Calculated properties

crystal & space group & case & functional & theoretical bandgap [eV] & expt. \\
\hline
wurtzite ZnS & P63mc & +2% biaxial strain in the (10-10) plane, other dimensions held & PBEsol+D3 & 2.25 & unstrained ZnS (2H, P63mc): band gap = 3.91 eV (2 K, gap at Gamma) \\
chromium diboride (CrB₂) & R3̄m & on the lattice of MoB2 & HSE06 & 0.00 & unstrained CrB2 (P6/mmm): band gap = 0 eV (a metal, no gap) \\